With HISS, we obtain for In5GaAs3PSb2 (space group P1) a hole mass (harmonic mean over directions) of 0.110 m_e and an energy of mixing from In5GaP4Sb2 and In5GaAs4Sb2 in the C222 structure of 1.333 meV/atom.
Calculations on Al₃AsSb₂ (space group P3m1, #156) with PBEsol yield a hole mass (harmonic mean over directions) of 0.182 m_e, a shear modulus (Hill average) of 31.22 GPa, a Young's modulus (Hill average) of 79.46 GPa, an elastic constant C11 of 104.5 GPa and an elastic constant C12 of 36.68 GPa.
Calculations on Cl₆PRb (space group C2/m, #12) with vdW-DF2 (remark: doubtful: it relaxed to a cell whose proportions differ from the given one's by over 8%) yield a hole mass (harmonic mean over directions) of 1.323 m_e.
With LDA, we obtain for FInO₃Se (space group P2₁/m, #11) a hole mass (harmonic mean over directions) of 1.159 m_e.
Calculations on Rb2MgZnSTe2 (space group Cm) with r2SCAN yield a hole mass (harmonic mean over directions) of 0.618 m_e.
Calculations on MgS₂Sc₂SeTe (space group P1, #1) with TASK (remark: doubtful) yield a hole mass (harmonic mean over directions) of 2.442 m_e.
With PBEsol, we obtain for HgZn3TeS3 (space group Cm) (remark: doubtful: the gap is so narrow that the bands may be inverted) a hole mass (harmonic mean over directions) of 0.195 m_e.
With r2SCAN+rVV10, we obtain for ordered BiAsS₀.₅Te₂.₅ (space group R3m, #160) a hole mass (harmonic mean over directions) of 0.315 m_e.
With r2SCAN, we obtain for Be₂Hg₂S₅Zn (space group I4̄m2, #119) a hole mass (harmonic mean over directions) of 0.384 m_e.
Calculations on Cd4Zn2Se2TeS3 (space group P1) with PBEsol yield a hole mass (harmonic mean over directions) of 0.253 m_e, a shear modulus (Hill average) of 19.44 GPa, a Young's modulus (Hill average) of 52.47 GPa, a highest zone-centre vibration of the computed cell of 307.4 cm⁻¹, an energy of mixing from Cd2ZnSeTe2 and Cd2ZnSeS2 in the Cmc21 structure of 10.41 meV/atom and a Poisson's ratio (Hill average) of 0.349.
Calculations on AuPS2 (space group Cm) with MGGAC yield a hole mass (harmonic mean over directions) of 0.885 m_e.
Calculations on O₆Sr₃W (space group C2/m, #12) with AM05 yield a hole mass (harmonic mean over directions) of 2.574 m_e.
With mTASK, we obtain for RaTe₂ (space group C2/c, #15) a hole mass (harmonic mean over directions) of 1.168 m_e.
With r2SCAN, we obtain for ZnSiGeO5 (space group C2/c) (remark: doubtful) a hole mass (harmonic mean over directions) of 2.514 m_e.
With rVV10, we obtain for HfPt₄S₁₀ (space group C2/m, #12) a hole mass (harmonic mean over directions) of 1.051 m_e, a shear modulus (Hill average) of 24.84 GPa, a Young's modulus (Hill average) of 62.87 GPa and a Poisson's ratio (Hill average) of 0.265.
With WC, we obtain for Ag₂MgSiTe₄ (space group I4̄, #82) a hole mass (harmonic mean over directions) of 0.252 m_e.
With PBEsol, we obtain for BeNaP (space group P6̄m2, #187) a hole mass (harmonic mean over directions) of 0.590 m_e, a shear modulus (Hill average) of 34.87 GPa, a Young's modulus (Hill average) of 85.85 GPa, an elastic constant C11 of 178.3 GPa and an elastic constant C12 of 41.38 GPa.
Calculations on Br₆Cu₂Sn (space group R3̄, #148) with r2SCAN+D3(BJ) (remark: doubtful) yield a hole mass (harmonic mean over directions) of 2.884 m_e.
With r2SCAN+SOC, we obtain for Fr₂H₄Zn (space group I4/mmm, #139) a hole mass (harmonic mean over directions) of 1.189 m_e.
With r2SCAN, we obtain for BMgNaO₃ (space group P1̄, #2) a hole mass (harmonic mean over directions) of 4.098 m_e.
Calculations on CdPRb (space group P6̄m2, #187) with HLE16 (remark: doubtful) yield a hole mass (harmonic mean over directions) of 0.270 m_e.
With BLYP, we obtain for AsMg₂N₃ (space group Cmc2₁, #36) a hole mass (harmonic mean over directions) of 1.305 m_e.
With PBEsol, we obtain for Rb2PdCd2Cl8 (space group C2/m) a hole mass (harmonic mean over directions) of 2.547 m_e and a highest zone-centre vibration of the computed cell of 345.8 cm⁻¹.
With PBEsol, we obtain for ordered Na₀.₅Li₂.₅H₂At (space group C222, #21) a hole mass (harmonic mean over directions) of 0.721 m_e, a shear modulus (Hill average) of 15.37 GPa, a Young's modulus (Hill average) of 38.58 GPa, a highest zone-centre vibration of the computed cell of 863.0 cm⁻¹, an energy of mixing from Na3H2At and Li3H2At in the I4/mmm structure of 6.129 meV/atom and a Poisson's ratio (Hill average) of 0.255.